| Compound | Symmetry | System | Functional | Result |
|---|---|---|---|---|
| TaMo4 | I4/m | (110) surface, 5.0 Å film | DFT-LDA | mean distance to the nearest neighbour 2.529 Å; distance between the film's outermost nuclei 3.613 Å; shortest distance between two atoms 2.498 Å |
| CoNiSi4 | No. 12 | (100) facet, film 12.3 angstroms in thickness | GGA-PBEsol | mean distance to the nearest neighbour 2.280 Å; distance between the film's outermost nuclei 10.59 Å; shortest distance between two atoms 2.244 Å |
| PdNiGe2 | No. 26 | (010) facet, film 18.0 angstroms in thickness | GGA-PBEsol | mean distance to the nearest neighbour 2.396 Å; distance between the film's outermost nuclei 16.77 Å; shortest distance between two atoms 2.349 Å |
| ordered Sb2Se0.5S2.5 | No. 8 | 2D form, layer number N = 1 | PBE+D3(BJ) | mean distance to the nearest neighbour 2.689 Å; height between the outermost atoms 6.661 Å; lattice constant a 3.890 Å; lattice constant b 6.748 Å |
| TiSiGe | Fdd2 | (100) surface, 4.9 Å film | GGA-PBEsol | mean distance to the nearest neighbour 2.353 Å; distance between the film's outermost nuclei 3.250 Å; shortest distance between two atoms 2.284 Å |
| NaCrSe2 | No. 166 | (11-20) facet, film 3.7 angstroms in thickness | r²SCAN | mean distance to the nearest neighbour 2.539 Å; distance between the film's outermost nuclei 2.200 Å; shortest distance between two atoms 2.413 Å |
| HfSiO4 | I41/amd | (110) surface, 4.6 Å film | GGA-PBEsol | mean distance to the nearest neighbour 1.727 Å; distance between the film's outermost nuclei 4.229 Å; shortest distance between two atoms 1.641 Å |
| MoReSe4 | No. 8 | 2D form, 3L | PBE+D3(BJ) | mean distance to the nearest neighbour 2.511 Å; height between the outermost atoms 16.38 Å; mean spacing of the layers 6.402 Å |
| BaZnF4 | Cmc21 | (110) surface, 12.1 Å film | GGA-PBEsol | mean distance to the nearest neighbour 2.086 Å; distance between the film's outermost nuclei 11.13 Å; shortest distance between two atoms 1.948 Å |
| ReSTe | No. 216 | (001) facet, film 10.0 angstroms in thickness | GGA-PBEsol | mean distance to the nearest neighbour 2.449 Å; distance between the film's outermost nuclei 8.114 Å; shortest distance between two atoms 2.272 Å |
| Sc2Al | No. 194 | (10-10) facet, film 12.6 angstroms in thickness | r²SCAN | mean distance to the nearest neighbour 2.881 Å; distance between the film's outermost nuclei 11.41 Å; shortest distance between two atoms 2.723 Å |
| MgSn3O4 | No. 107 | 2D form, layer number N = 1 | PBE+D3(BJ) | mean distance to the nearest neighbour 2.085 Å; height between the outermost atoms 2.292 Å; lattice constant a 5.446 Å |